DFT results

When a MoTeSe/PtSSe heterobilayer is calculated with r2SCAN+rVV10 with HSE06 band edges (remark: this method failed a lab check: barrier for holes), the VBO (bottom layer relative to the top layer) is -0.264 eV. We ran r2SCAN+rVV10 with HSE06 band edges on SnS2 on WS2 (remark: this method failed a lab check: barrier for holes) and found that its VBO (bottom layer relative to the top layer) is 1.521 eV. We ran r2SCAN+rVV10 with HSE06 band edges on a SbI3/MoTe2 heterobilayer (remark: this method failed a lab check: barrier for holes) and found that its VBO (bottom layer relative to the top layer) is 1.356 eV. We ran r2SCAN+rVV10 with HSE06 band edges on a SnSe2/WSe2 heterobilayer (remark: this method failed a lab check: barrier for holes) and found that its VBO (bottom layer relative to the top layer) is 1.225 eV. We ran r2SCAN+rVV10 with HSE06 band edges on a GeSe/SnS2 heterobilayer (remark: unreliable, as it has next to no gap; this method failed a lab check: barrier for holes) and found that its VBO (bottom layer relative to the top layer) is -1.936 eV. We ran r2SCAN+rVV10 with HSE06 band edges on PtTeSe on HfSeS (remark: this method failed a lab check: barrier for holes) and found that its VBO (bottom layer relative to the top layer) is -0.472 eV. We ran r2SCAN+rVV10 with HSE06 band edges on MoTeS on Mo0.75W0.25Te2 (remark: this method failed a lab check: barrier for holes) and found that its VBO (bottom layer relative to the top layer) is 1.083 eV. When In2Se3-tet on MgAl2Se4 is calculated with r2SCAN+rVV10 with HSE06 band edges (remark: this method failed a lab check: barrier for holes), the VBO (bottom layer relative to the top layer) is 0.134 eV. We ran r2SCAN+rVV10 with HSE06 band edges on a BiITe/BiI3 heterobilayer (remark: this method failed a lab check: barrier for holes) and found that its VBO (bottom layer relative to the top layer) is -1.019 eV. We ran r2SCAN+rVV10 with HSE06 band edges on a HfSe2/PtTeSe heterobilayer (remark: this method failed a lab check: barrier for holes) and found that its VBO (bottom layer relative to the top layer) is 0.222 eV. We ran r2SCAN+rVV10 with HSE06 band edges on a PbI2/SnS heterobilayer (remark: this method failed a lab check: barrier for holes) and found that its VBO (bottom layer relative to the top layer) is 1.714 eV. When a ZrS3/WSe2 heterobilayer is calculated with r2SCAN+rVV10 with HSE06 band edges (remark: this method failed a lab check: barrier for holes), the VBO (bottom layer relative to the top layer) is 1.355 eV. When MoSe2 on MoS2 is calculated with r2SCAN+rVV10 with HSE06 band edges (remark: this method failed a lab check: barrier for holes), the VBO (bottom layer relative to the top layer) is -0.615 eV. We ran r2SCAN+rVV10 with HSE06 band edges on a WTeSe/WSe2 heterobilayer (remark: this method failed a lab check: barrier for holes) and found that its VBO (bottom layer relative to the top layer) is 0.144 eV. When a PtSeS/PdSe2 heterobilayer is calculated with r2SCAN+rVV10 with HSE06 band edges (remark: this method failed a lab check: barrier for holes), the VBO (bottom layer relative to the top layer) is 0.585 eV. When a GeBi2Te4/PtS2 heterobilayer is calculated with r2SCAN+rVV10 with HSE06 band edges (remark: this method failed a lab check: barrier for holes), the VBO (bottom layer relative to the top layer) is -1.402 eV.